Computed values

When Cs3InCl4 (Cmcm) is calculated with r²SCAN+rVV10, the indium electric field gradient (V$_{zz}$) is -2.11 ×10²¹ V/m², the asymmetry parameter of the electric field gradient at In is 0.26, the size of the In NMR quadrupolar coupling C$_{Q}$ is 39.4 MHz and the highest zero-field quadrupole resonance frequency of the In nuclei is 6.54 MHz.
When RbPbAsCl6 (P312) is calculated with HSE, the computed bandgap energy is 3.95 eV.